Simulation summary

Compound, Symmetry, System, Functional, Result
intermetallic TaCuZn2, -, "(110) film, ca. 8 Å thick", DFT-r2SCAN, electronic density of states near the Fermi level (within about 0.2 eV) 0.396 states/eV per atom
ZrVS2Se2, P2/m, "sheet, 2 layers", rev-vdW-DF2, electronic density of states near the Fermi level (within about 0.2 eV) 0.535 states/eV per atom; spin polarization P close to the Fermi level 74.75 %; highest spin moment of any atom 1.056 Bohr magnetons